* HfO2 in Pca21, Y on Hf's site next to Zr on Hf's site, charge 0, spin 1/2, about C1 symmetry, nucleus: Hf with 7 O at 2.02 to 2.22 Å, 2.2 Å from the atom with the most spin: PBEsol on HSE06 geometries (remark: the electron may be partly the host's own) Voronoi spin population of the atom -0.011 electrons
* rutile O2Sn, In atom occupying a Sn lattice site (InSn), charge +1, spin 1, about C2v symmetry, nucleus: Sn with 6 O at 2.01 to 2.18 Å, 2.18 Å from the atom with the most spin, mean of 2 alike: HSE06 Voronoi spin population of the atom -0.006 electrons, s-projected spin magnetization within the atom's PAW sphere -0.003 electrons, p-orbital spin population in the atom's PAW sphere -0.006 electrons, Nd↑ − Nd↓ in the atom's PAW sphere -0.003 electrons, f component of the site's PAW-sphere spin magnetisation 0.001 electrons
* zinc-blende GaP in F-43m, Ti on Ga's site, charge 0, spin 1/2, about D2 symmetry, nucleus: P with 4 Ga at 2.35 to 2.36 Å, 5.97 Å from the atom with the most spin, mean of 4 alike: DD-PBE0 on HSE06 geometries Voronoi spin population of the atom 0.002 electrons
* anatase O2Ti, Ni atom occupying a Ti lattice site (NiTi), charge +1, spin 1/2, about Cs symmetry, nucleus: Ti with 6 O at 1.81 to 2.17 Å, 2.17 Å from the atom with the most spin: HSE06 (remark: a lower, rearranged state exists) Voronoi spin population of the atom -0.015 electrons, s-projected spin magnetization within the atom's PAW sphere -0.001 electrons, p-orbital spin population in the atom's PAW sphere -0.002 electrons, Nd↑ − Nd↓ in the atom's PAW sphere -0.014 electrons
* corundum (Al2O3), Si atom occupying an Al lattice site paired with a Cl atom occupying an O lattice site (SiAl–ClO), charge +1, spin 1/2, about C1 symmetry, nucleus: Cl with 3 Al at 2.12 to 2.23 Å and 1 Si at 2.38 Å, part of the defect, 2.38 Å from the atom with the most spin: HSE06 (remark: this charge is never the stable one) Voronoi spin population of the atom 0.106 electrons, s-projected spin magnetization within the atom's PAW sphere 0.008 electrons, p-orbital spin population in the atom's PAW sphere 0.036 electrons, Nd↑ − Nd↓ in the atom's PAW sphere 0.031 electrons
* zinc-blende Si0.5Ge0.5 in F-43m, no. 216, Ag atom occupying a Si lattice site (AgSi), an ordered alloy, charge -1, spin 1, about C3v symmetry, nucleus: Si with 4 Ge at 2.39 to 2.41 Å, 3.9 Å from the atom with the most spin, mean of 6 alike: PBEsol on HSE06 geometries (remark: the ground state is unsure) Voronoi spin population of the atom 0.041 electrons
* monoclinic O2Zr, O vacancy paired with an Y atom occupying a Zr lattice site (VO–YZr), charge 0, spin 1/2, on the O site with 3 Zr at a mean 2.09 Å, about C1 symmetry, nucleus: Y with 6 O at 2.16 to 2.29 Å, part of the defect, 4.08 Å from the atom with the most spin: PBEsol on HSE06 geometries Voronoi spin population of the atom 0.142 electrons
* zinc-blende AsGa in F-43m, no. 216, Si atom occupying a Ga lattice site paired with an O atom occupying an As lattice site (SiGa–OAs), charge +1, spin 1/2, about C1 symmetry, nucleus: Ga with 3 As at 2.45 to 2.48 Å, with the most spin: PBEsol on HSE06 geometries (remark: this charge is never the stable one) Voronoi spin population of the atom 0.314 electrons
* hexagonal La2O3, N atom occupying an O lattice site paired with an Al atom occupying a La lattice site (NO–AlLa), charge +2, spin 1/2, on the O site with 4 La at a mean 2.39 Å, about C1 symmetry, nucleus: La with 6 O at 2.31 to 2.70 Å and 1 N at 2.65 Å, 2.65 Å from the atom with the most spin: r2SCAN on HSE06 geometries Voronoi spin population of the atom 0.002 electrons
* diamond cubic Si in Fd-3m, no. 227, Se substitutional paired with a B substitutional (SeSi–BSi), charge 0, spin 1/2, about Cs symmetry, nucleus: Si with 4 Si at 2.36 to 2.37 Å, 8.09 Å from the atom with the most spin: HSE06 (remark: probably depends on the cell's size) Voronoi spin population of the atom 0.005 electrons, s-projected spin magnetization within the atom's PAW sphere 0.002 electrons, p-orbital spin population in the atom's PAW sphere 0.001 electrons
* 4H-CSi, Sc atom occupying a Si lattice site paired with a Ga atom occupying a Si lattice site (ScSi–GaSi), 4H polytype, charge -1, spin 1/2, on the hexagonal site of Si and the quasi-cubic site of Si, about Cs symmetry, nucleus: C with 4 Si at 1.87 to 1.90 Å, 2.82 Å from the atom with the most spin, mean of 2 alike: r2SCAN on HSE06 geometries Voronoi spin population of the atom 0.054 electrons
* diamond-cubic Ge in Fd-3m, Ga on Ge's site next to a vacancy of Ge, at the measured lattice, charge -2, spin 1/2, about Cs symmetry, nucleus: Ge with 4 Ge at 2.45 to 2.51 Å, 4.47 Å from the atom with the most spin, mean of 2 alike: PBEsol on HSE06 geometries (remark: probably depends on the cell's size; sensitive to the k-mesh) Voronoi spin population of the atom 0.012 electrons
* zinc-blende InP in F-43m, P on In's site next to P on In's site, charge +1, spin 1/2, about C1 symmetry, nucleus: In with 4 P at 2.54 to 2.67 Å, 2.55 Å from the atom with the most spin: DD-PBE0 on HSE06 geometries (remark: this charge is never the stable one) Voronoi spin population of the atom 0.036 electrons
* ordered Hf0.5Zr0.5O2 in Pc, no. 7, Sc atom occupying a Hf lattice site paired with a La atom occupying a Zr lattice site (ScHf–LaZr), polar orthorhombic phase, Hf and Zr in alternate (001) planes, charge -1, spin 1/2, about C1 symmetry, nucleus: Hf with 7 O at 2.03 to 2.26 Å, 3.98 Å from the atom with the most spin: r2SCAN on HSE06 geometries (remark: this charge is never the stable one) Voronoi spin population of the atom 0.006 electrons
* zircon-type HfO4Si, La atom occupying a Hf lattice site paired with a F atom occupying an O lattice site (LaHf–FO), charge -1, spin 1/2, about Cs symmetry, nucleus: La with 7 O at 2.31 to 2.46 Å and 1 F at 2.42 Å, part of the defect, 4.18 Å from the atom with the most spin: DD-PBE0 on HSE06 geometries (remark: this charge is never the stable one) Voronoi spin population of the atom 0.000 electrons
* C-type O3Y2, Si atom occupying an Y lattice site (SiY), charge 0, spin 1/2, on the Y site with 6 O at a mean 2.28 Å, about C1 symmetry, nucleus: Y with 6 O at 2.22 to 2.75 Å, 3.9 Å from the atom with the most spin: PBEsol on HSE06 geometries (remark: this charge is never the stable one) Voronoi spin population of the atom 0.191 electrons